Simulation summary

CsGdTe2 in R-3m
functional: HSE
computed least direct gap: 2.04 eV
computed band gap with spin-orbit coupling: 1.66 eV

CaMo2O4 in Pnma
functional: HSE
computed least direct gap: 2.89 eV

Sr2EuSe3 in P-3m1
functional: HSE
computed least direct gap: 1.62 eV

Ca5P3H in P63/mcm
functional: HSE
computed least direct gap: 1.41 eV
computed band gap with spin-orbit coupling: 1.33 eV

Pb2VF8 in C2/m
functional: r2SCAN+U
computed least direct gap: 1.61 eV
computed band gap with spin-orbit coupling: 1.59 eV

Rb2Nd2NpS6 in C2/m
functional: r2SCAN+rVV10
remark: 4f levels left out
computed least direct gap: 1.50 eV

SrZrO3 in Imma
functional: GW (G₀W₀@r2SCAN)
computed least direct gap: 5.90 eV
quasiparticle weight at valence top: 0.77
quasiparticle weight at conduction bottom: 0.82
computed band gap with spin-orbit coupling: 5.72 eV
computed least direct gap with spin-orbit coupling: 5.89 eV

K2Mo2O7 in C2/m
functional: HSE
computed least direct gap: 5.55 eV
computed band gap with spin-orbit coupling: 5.50 eV

pyrochlore Gd2Ge2O7
functional: r²SCAN
computed least direct gap: 4.02 eV

Ac2AgSbO6 in C2/m
functional: HSE
computed least direct gap: 2.76 eV
computed band gap with spin-orbit coupling: 2.72 eV
computed least direct gap with spin-orbit coupling: 2.75 eV

Fr2VSeS2 in C2/m
functional: HSE
computed least direct gap: 2.17 eV
computed band gap with spin-orbit coupling: 2.08 eV
computed least direct gap with spin-orbit coupling: 2.17 eV

C12H15ClN2O2S in P-1
functional: HSE
computed least direct gap: 4.77 eV
computed band gap with spin-orbit coupling: 4.70 eV

Fe2OF3 in Amm2
functional: HSE
computed least direct gap: 3.18 eV

CsNa2CuBr4 in Cmcm
functional: HSE
computed least direct gap: 3.94 eV
computed band gap with spin-orbit coupling: 3.92 eV

Ni3Mo2O8(TeO3) in C2/m
functional: HSE
computed least direct gap: 3.90 eV
computed band gap with spin-orbit coupling: 3.84 eV

CsRb3Mg2Pb2 in Pm
functional: HSE
computed least direct gap: 0.34 eV
computed band gap with spin-orbit coupling: 0.07 eV
computed least direct gap with spin-orbit coupling: 0.31 eV

K2Yb2BiAs in P4mm
functional: HSE
computed least direct gap: 1.36 eV
computed band gap with spin-orbit coupling: 0.87 eV
computed least direct gap with spin-orbit coupling: 0.90 eV

Sm2ZrS5 in Pnma
functional: HSE
remark: 4f levels left out
computed least direct gap: 1.88 eV

CsSrBr3 in Pnma
functional: HSE
computed least direct gap: 5.88 eV
computed band gap with spin-orbit coupling: 5.71 eV
computed least direct gap with spin-orbit coupling: 5.71 eV

Tb(SeO3)F in P21/m
functional: r²SCAN
remark: 4f levels left out
computed least direct gap: 4.57 eV

RbAtBr2 in R-3m
functional: HSE
computed least direct gap: 2.91 eV
computed band gap with spin-orbit coupling: 2.30 eV
computed least direct gap with spin-orbit coupling: 2.46 eV

Na3Ce3ThS8 in R-3m
functional: HSE
computed least direct gap: 3.02 eV

RuOF2 in Immm
functional: HSE
computed least direct gap: 2.24 eV

NaAcW2O8 in I-4
functional: HSE
computed least direct gap: 5.99 eV
computed band gap with spin-orbit coupling: 5.88 eV
computed least direct gap with spin-orbit coupling: 5.93 eV